F-43m InP(100) on P-4m2 InGaAs2(001) [zincblende (100)], fit 4 by r²SCAN+rVV10 → reversible work per unit area to separate the interface into two free surfaces 2.16 J/m2
SiC (111)B (F-43m) on an ilmenite-type CaSnO3 (01-12) substrate by r²SCAN+rVV10 → work per unit area to separate the interface into two free surfaces 2.10 J/m2, minimum atom–atom distance between film and substrate 1.63 angstrom, interface dipole Δ 1.47 eV